{"compound": "In-Ga-O in the amorphous phase (In:Ga at. ratio 1:1)", "system": "O atom (bonded to 3 In; 2.74 Å from the defect) at an O vacancy with one H 3.4 Å away (charge -1; as H on metal; the missing O was bonded to 3 In and 1 Ga; the metals nearest to the vacant site are In at 1.5 Å, In at 2.0 Å, Ga at 2.2 Å, In at 3.3 Å and Ga at 3.6 Å)", "method": "LAK on r2SCAN geometries", "remark": "such values missed their lab check; a learned potential made the glass; metals trap two of the electrons, and in HSE06 such forms are almost never as stable as charge +1", "¹⁷O QCC (C_Q) [MHz]": 4.52}
{"compound": "alpha-quartz GeO2", "space_group": "P3121", "system": "C on O's site next to a vacancy of O, in the lowest form on its migration path", "method": "HSE", "remark": "a rival form or path lies close; the supercell may bias an open shell's anisotropy; not checked against measurements", "lowest principal value of the force dipole tensor at defect charge q = 0 (positive when it dilates the crystal) [eV]": -5.3, "intermediate eigenvalue of the elastic dipole tensor in charge state 0 (positive for lattice expansion) [eV]": -0.2, "largest eigenvalue of the defect force-dipole tensor at charge 0 (positive when the defect expands the lattice) [eV]": 4.0}
{"compound": "gaseous GaMe2(SMe)", "system": "name: (methanethiolato)dimethylgallium", "method": "binary-encounter-Bethe (BEB) theory on G0W0 levels//ωB97X-D3(BJ)", "remark": "not checked against measurements", "total electron impact ionisation cross-section at 10 eV [Å²]": 0.261, "total electron impact ionisation cross-section at 12 eV [Å²]": 1.22, "total electron impact ionisation cross-section at 15 eV [Å²]": 3.11, "total electron impact ionisation cross-section at 20 eV [Å²]": 7.14, "total electron impact ionisation cross-section at 30 eV [Å²]": 12.5, "total electron impact ionisation cross-section at 50 eV [Å²]": 16.4}
{"compound": "uncovered (111) face of copper", "system": "Si atom (in H3OSi; bonded to 2 H and O, and to 3 Cu of the surface) of reacted SiH3(OH) (split into H3OSi (on Cu) and H (on Cu)), adsorption density 1.14 nm⁻²", "method": "r2SCAN+rVV10", "remark": "other products may be lower", "length of the shortest silicon–hydrogen bond [Å]": 1.48, "d_max(Si–H) [Å]": 1.61, "interatomic distance between bonded Si and O atoms [Å]": 1.65, "d_min(Si_ads–Cu_surf) [Å]": 2.38, "d_max(Si–Cu_surf) [Å]": 2.47, "height relative to the topmost heavy atom of the surface before adsorption [Å]": 2.0}
{"compound": "sapphire (Al₂O₃)", "system": "Zr-Mg pair (Zr_Al–Mg_Al), q = -1, S = 1/2, approximately C1 symmetry", "method": "PBEsol on HSE06 geometries", "net spin magnetization summed over all Al sites [electrons]": 0.04, "net spin magnetization summed over all Mg sites [electrons]": 0.01, "net spin magnetization summed over all O sites [electrons]": 0.29, "net spin magnetization summed over all Zr sites [electrons]": 0.66}
{"compound": "SiBr adsorbate on the silicon-terminated (110) face of Mo₃Si already covered by 17.7 additional silicon atoms per square nanometer", "system": "simulation cell of 1.35 nm² in the surface plane", "method": "optB88-vdW//rev-vdW-DF2", "remark": "the same calculation in rev-vdW-DF2 missed its lab check on clean surfaces; the surface itself rearranges; the search may have missed a lower arrangement of the layer", "ΔEf (vs. SiH₄(g), HBr(g), H₂(g)) [eV]": -1.49, "coverage-induced change in adsorption energy from the clean surface (positive if weaker) [eV]": 0.00}
{"compound": "Co/Si-terminated CoSi₂(110): SiI₃OC(CH₃)(CHC(CH₃)(O))* -> acac* + SiI₃*", "system": "acac: acetylacetonate", "method": "RPBE//rev-vdW-DF2", "remark": "a lower path, on which other bonds change too, may exist", "saddle-point energy with respect to the gaseous reactant [eV]": 0.79}
{"compound": "epitaxial Si on Si₀.₇₅Ge₀.₂₅(001) strained to the substrate lattice", "system": "Si atom (bonded to 1 H at 1.70 Å and 4 Si at 2.35 to 2.54 Å; bonded to the added H; 0.9 Å into the Si from the interface) at interstitial H (charge -1; 1.9 Å into the Si from the interface) in a stack", "method": "HSE06 ΔSCF", "remark": "atoms' shifts narrowly missed their lab check; one small model of the interface; the frozen core made Si's shifts 12% too large in test molecules", "Si 2p core-level shift (CLS) referenced to the same atom in the defect-free cell [eV]": -0.44}